Calculated properties

When the (100) surface of Pd6CuAl2 (space group Fmmm) (4.0 Å film) is calculated with BLYP (remark: doubtful: it includes the strain energy of another functional's geometry), the surface energy is 1.0 J/m^2. When a (10$\bar{1}$0) slab of ScIn$_2$N$_3$ (scandium indium nitride) (space group P$\bar{3}$m1) (5.6 Å film) is calculated with r2SCAN, the surface energy is 2.7 J/m^2. When a (0 0 1) slab of Nb-V-Ga compound NbV$_2$Ga$_2$ (space group C2/m) (4.8 Å film) is calculated with PET-OMat-S (machine-learned potential), the surface energy is 2.2 J/m^2. When the (100) surface of YRh2B2C (space group I4/mmm) (3.7 Å film) is calculated with rev-vdW-DF2 (remark: doubtful: it includes the strain energy of another functional's geometry), the surface energy is 2.1 J/m^2. We ran PBEsol on a (1 0 0) slab of Ta-Ni compound TaNi$_5$ (space group C2/m) (11.4 Å film) and found that its surface energy is 2.7 J/m^2. When the (100) surface of La4RuAu (space group C2/c) (8.3 Å film) is calculated with vdW-DF2 (remark: doubtful: it includes the strain energy of another functional's geometry), the surface energy is 0.9 J/m^2. We ran r2SCAN on a (1 1 0) slab of Y-Ru-Ir compound Y$_5$RuIr$_4$ (space group P4/mmm) (9.6 Å film) and found that its surface energy is 1.6 J/m^2. When a (11$\bar{2}$0) slab of Mo$_2$C (molybdenum carbide) (space group R$\bar{3}$m) (10.4 Å film) is calculated with PBEsol, the surface energy is 3.6 J/m^2. When a (11$\bar{2}$0) slab of Rb$_2$LiRhBr$_6$ (rubidium lithium rhodium bromide) (space group P$\bar{3}$m1) (10.9 Å film) is calculated with SevenNet-l3i5+D3(BJ) (machine-learned potential), the surface energy is 0.2 J/m^2. When a (10$\bar{1}$0) slab of Y-Ni-Au-In compound Y$_3$Ni$_2$AuIn$_3$ (space group P$\bar{6}$2m) (19.5 Å film) is calculated with PBEsol, the surface energy is 1.5 J/m^2. We ran MACE-MPA-0 (machine-learned potential) on a (1 0 0) slab of Co-Pt compound CoPt$_8$ (space group I4/mmm) (12.4 Å film) and found that its surface energy is 2.1 J/m^2. When a (1 0 0) slab of Au-Al compound Au$_2$Al (space group Pnma) (6.8 Å film) is calculated with PBEsol, the surface energy is 1.4 J/m^2. When a (1 0 0) slab of Cd$_4$SnSe$_5$ (cadmium tin selenide) (space group I4/mmm) (6.0 Å film) is calculated with r²SCAN+rVV10, the surface energy is 0.8 J/m^2. We ran r²SCAN+rVV10+SOC on a (1 0 0) slab of In$_2$GaAlTe$_4$ (indium gallium aluminum telluride) (space group C2) (17.6 Å film) (remark: doubtful: it includes the strain energy of another functional's geometry) and found that its surface energy is 0.4 J/m^2. We ran r²SCAN+SOC on a (11$\bar{2}$0) slab of SrY$_2$S$_3$ (strontium yttrium sulfide) (space group P$\bar{3}$m1) (7.9 Å film) (remark: doubtful: it includes the strain energy of another functional's geometry) and found that its surface energy is 1.1 J/m^2. In experiments on Ni (Fm-3m), the mean surface energy is 1.9 J/m² (solid-vapour, near melting point). We ran LDA on a (1 1 1) slab of Ni (space group Fm$\bar{3}$m) (6.0 Å film) (remark: doubtful: it includes the strain energy of another functional's geometry) and found that its surface energy is 2.5 J/m^2. When a (0 0 1) slab of Hf-Ir compound Hf$_2$Ir (space group I4/mmm) (5.2 Å film) is calculated with PBEsol, the surface energy is 2.2 J/m^2. We ran HSE12s on a (1 0 0) slab of Cs$_2$PtH$_4$ (cesium platinum hydride) (space group P4$_2$/mnm) (15.2 Å film) (remark: doubtful: it includes the strain energy of another functional's geometry) and found that its surface energy is 0.2 J/m^2. When a (11$\bar{2}$0) slab of Zr$_3$N$_2$ (zirconium nitride) (space group R3m) (4.8 Å film) is calculated with r2SCAN, the surface energy is 2.2 J/m^2. We ran EAM (force field) on the (100) surface of Ag4Al5 (space group P-1) (16.1 Å film) and found that its surface energy is 1.2 J/m^2. We ran PET-OMAD-S (machine-learned potential) on a (11$\bar{2}$0) slab of YRhAl$_4$Ge$_2$ (yttrium rhodium aluminum germanide) (space group R$\bar{3}$m) (6.1 Å film) and found that its surface energy is 1.3 J/m^2. We ran PET-OMat-S (machine-learned potential) on a (10$\bar{1}$1) slab of AlB2-type CrB$_2$ (space group P6/mmm) (3.9 Å film) and found that its surface energy is 1.9 J/m^2. When the (110) surface of Ba2EuReO6 (space group Fm-3m) (8.9 Å film) is calculated with PBEsol (remark: not the ground state), the surface energy is 1.0 J/m^2. We ran r2SCAN on a (1 0 0) slab of Sr$_2$CuO$_2$ClBr (space group I4mm) (7.9 Å film) and found that its surface energy is 0.8 J/m^2.